Computed values

A neutral Hf-on-Ir antisite in HfIr3B4 (space group P63/m) (32-atom cell) was studied in MS1, where its electronic DOS in a window of about ±0.4 eV centered on the Fermi energy equals 0.264 states/eV per atom.
Within r²SCAN, monoclinic SnGeO4 (space group C2/m, No. 12) is found to have an atomic volume of 13.2 A^3/atom.
La3Zn2Ga (space group P4/mmm) was studied in PBEsol, where its electronic DOS in a window of about ±0.4 eV centered on the Fermi energy equals 0.894 states/eV per atom.
Within rev-vdW-DF2, the (100) surface of IrRhCo2 (space group I-4m2) (7.2 Å film) is found to have a computed VBM–CBM gap of 0.00 eV.
Mn4Ir2Co4CuAuAl4 (space group I-42m) was studied in PET-OMat-S (machine-learned potential), where its Voigt–Reuss–Hill shear modulus equals 70.72 GPa, its VRH Young's modulus equals 186.1 GPa, its ω_max(Γ) of the simulation cell equals 338.8 cm⁻¹, its mixing enthalpy with respect to P-4m2 Mn2IrCo2CuAl2 and P-4m2 Mn2IrCo2AuAl2 equals -0.557 meV atom⁻¹, its Poisson's ratio (Hill) equals 0.316 and its longitudinal sound velocity v_l (polycrystalline) equals 5.212 km s⁻¹.
CdZn7S7Se (space group P3m1) was studied in PBEsol, where its computed largest energy gap near the Fermi level equals 0.751 eV and its computed occupied-unoccupied gap equals 0.751 eV.
Within r²SCAN, a neutral scandium-on-magnesium antisite defect (site 1 of 2) in tetragonal Mg3ScPt12 (space group P4/mmm, No. 123) (32-site supercell, all Δμ = 0 relative to the elemental phases) is found to have an E_f of -2.12 eV.
Pb6Te3SeS2 (space group Pmmm) was studied in HSE06, where its atomic volume equals 31.1 A^3/atom.
an orthorhombic TiIn2(1 0 0) slab (space group Cmmm, No. 65) (t_film = 8.5 Å) was studied in HSEsol+SOC, where its electron work function equals 4.34 eV.
Within SCAN+rVV10, LiAl4InS4Se4 (space group P-42m) (remark: doubtful: it includes the strain energy of another functional's geometry) is found to have a mixing enthalpy with respect to P-42m LiIn5S4Se4 and P-42m LiAl5S4Se4 of -10.56 meV atom⁻¹.
an orthorhombic Fe3Ir(1 0 0) slab (space group Pmmn, No. 59) (t_film = 4.0 Å) was studied in PBEsol+SOC, where its electron work function equals 5.06 eV.
The (110) surface of MgRh2Al (space group P4/mmm) (10.6 Å film) was studied in PET-OMAD-S (machine-learned potential), where its surface energy equals 1.96 J m-2.
tetragonal CoNi2Zn (space group P4/mmm, No. 123) was studied in N12, where its electronic DOS in a window of about ±0.2 eV centered on the Fermi energy equals 0.934 states/eV per atom, its mean carrier speed at the Fermi energy equals 2.836 10⁵ m/s, its spin polarization near E_F equals -59.75 % and its maximum local spin moment equals 1.613 μB.
Within HSE06, Hg4Sn2SiGeAs8 (space group Amm2) is found to have a computed VBM–CBM gap of 0.00 eV.
a tetragonal Ge2C(1 1 0) slab (space group I41/amd, No. 141) (t_film = 11.0 Å) was studied in r2SCAN+rVV10, where its electron work function equals 5.22 eV.
The (101) surface of Y3Ge2 (space group P4/mbm) (3.7 Å film) was studied in r2SCAN+SOC, where its electronic DOS in a window of about ±0.2 eV centered on the Fermi energy equals 0.948 states/eV per atom.
Within SCAN+rVV10, Sc3Ag3Te2Se4 (space group C2/m) is found to have an atomic volume of 22.9 A^3/atom.
Within r²SCAN, a tetragonal Zr2Ni2Au(1 0 0) slab (space group P4/mbm, No. 127) (t_film = 10.4 Å) is found to have an electronic DOS in a window of about ±0.2 eV centered on the Fermi energy of 0.667 states/eV per atom.
Within rev-vdW-DF2, a trigonal HfTiAsP(11-20) slab (space group P-3m1, No. 164) (t_film = 5.4 Å) is found to have an electron work function of 4.34 eV.
Aluminum-site chromium in cubic TaCo2Al (space group Fm-3m, No. 225) (1-in-8 replacement) was studied in BEEF-vdW, where its electronic DOS in a window of about ±0.4 eV centered on the Fermi energy equals 0.443 states/eV per atom, its spin polarization near E_F equals 36.12 %, its total spin magnetic moment of the cell equals 18.99 μB and its maximum local spin moment equals 2.644 μB.
a hexagonal YScIr(10-10) slab (space group P-62m, No. 189) (t_film = 6.1 Å) was studied in r2SCAN+SOC, where its electron work function equals 3.04 eV.
rhombohedral Al2PbBr6 (space group R3, No. 146) was studied in optPBE-vdW, where its enthalpy of formation equals -1.25 eV atom⁻¹.
hexagonal LuIr3B2 (space group P6/mmm, No. 191) was studied in r²SCAN, where its lattice parameter along the a axis equals 5.431 Å and its unit-cell edge length c equals 3.091 Å.
Within r²SCAN, trigonal La9Al3N2 (space group P-3m1, No. 164) is found to have a lattice parameter along the a axis of 7.186 Å and a unit-cell edge length c of 8.824 Å.